{"formula": "W-Mo compound WMo", "sg": "Cmmm", "case": "(100) surface plane, 11.1 Å thick layer", "xc": "PBE", "work function φ [eV]": 4.01}
{"formula": "HfNBr", "sg": "Pmmn", "case": "sheet, 1 layer", "xc": "HSE06@PBE", "electron affinity χ [eV]": 3.45}
{"formula": "InAlPAs", "sg": "P3m1", "case": "(11-20) surface plane, 8.2 Å thick layer", "xc": "PBE", "surface energy γ [J m⁻²]": 0.45}
{"formula": "Hf3Zr2S10 (hafnium zirconium sulfide)", "sg": "C2/m", "case": "2D sheet, 1L", "xc": "rSCAN", "electron affinity χ [eV]": 5.30}
{"formula": "Mn-Fe-Co compound MnFe2Co", "sg": "P4mm", "case": "(110) surface plane, 3.9 Å thick layer", "xc": "MACE-MPA-0 (machine-learned potential)", "surface energy γ [J m⁻²]": 2.13}
{"formula": "InGaAsP", "sg": "Pmc21", "case": "(010) surface, 7.2 Å film", "xc": "HSE06@PBE", "ionization potential [eV]": 5.24}
{"formula": "C54 TiSi2", "case": "(010) surface plane, 10.2 Å thick layer", "xc": "MACE-MPA-0 (machine-learned potential)", "surface energy γ [J m⁻²]": 2.00}
{"formula": "InGa3N4", "sg": "P-43m", "xc": "SevenNet-l3i5+D3(BJ) (machine-learned potential)", "heat of formation [eV per atom]": -0.42}
{"formula": "Al2NP", "sg": "C222", "case": "substitutional Se on the P site, (110) biaxial strain ε∥ = +0.8% (ordered-cell indexing), 1 of 8 sublattice sites", "xc": "PBE+D3(BJ)", "electronic DOS in a window of about ±0.4 eV centered on the Fermi energy [states/eV per atom]": 0.061}
{"formula": "HfTaPtSe6", "sg": "Cm", "xc": "PBE+D3(BJ)", "heat of formation [eV per atom]": -0.75}
{"formula": "Sn3CGe2", "sg": "P3m1", "case": "(11-20) surface plane, 6.2 Å thick layer", "xc": "PBE", "work function φ [eV]": 4.39}
{"formula": "TiVSi4 (titanium vanadium silicide)", "sg": "P2/c", "case": "(001) surface plane, 8.1 Å thick layer", "xc": "PET-OMat-S (machine-learned potential)", "surface energy γ [J m⁻²]": 2.32}